DFT results

Task: estimate the Boltzmann equation in PBEsol result for Ba2LaGaO5 (barium lanthanum gallium oxide) [Ima2] (temperature: 300).
Answer: isotropic average of κph at T = 300 K from the Peierls-Boltzmann equation at the PBEsol level 1.20 W/(m·K), phonon thermal conductivity κph in the direction where it is lowest, from the Boltzmann equation with the PBEsol functional at 300 K 1.11 W/(m·K), max/min anisotropy ratio of κ_lat at 300 K from Boltzmann transport calculations using the PBEsol functional 1.18, average phonon linewidth-to-frequency ratio at 300 K from the Boltzmann transport equation with PBEsol 7.3 % and interband tunnelling share of κ_lat at 300 K (Boltzmann equation, PBEsol functional) 42 %

Q: What does Boltzmann equation in PBEsol give for FrUTaO6 (francium uranium tantalum oxide) [P21] (temperature: 300)?
A: The isotropic average of κph at T = 300 K from the Peierls-Boltzmann equation at the PBEsol level is 1.20 W/(m·K), the phonon thermal conductivity κph in the direction where it is lowest, from the Boltzmann equation with the PBEsol functional at 300 K is 1.09 W/(m·K), the max/min anisotropy ratio of κ_lat at 300 K from Boltzmann transport calculations using the PBEsol functional is 1.16, the average phonon linewidth-to-frequency ratio at 300 K from the Boltzmann transport equation with PBEsol is 5.4 % and the interband tunnelling share of κ_lat at 300 K (Boltzmann equation, PBEsol functional) is 48 %.

Task: estimate the Boltzmann equation in PBEsol result for Cs2RbSbO3 [P213] (temperature: 300).
Answer: isotropic average of κph at T = 300 K from the Peierls-Boltzmann equation at the PBEsol level 0.50 W/(m·K), phonon thermal conductivity κph in the direction where it is lowest, from the Boltzmann equation with the PBEsol functional at 300 K 0.50 W/(m·K), max/min anisotropy ratio of κ_lat at 300 K from Boltzmann transport calculations using the PBEsol functional 1.00, average phonon linewidth-to-frequency ratio at 300 K from the Boltzmann transport equation with PBEsol 7.6 % and interband tunnelling share of κ_lat at 300 K (Boltzmann equation, PBEsol functional) 37 %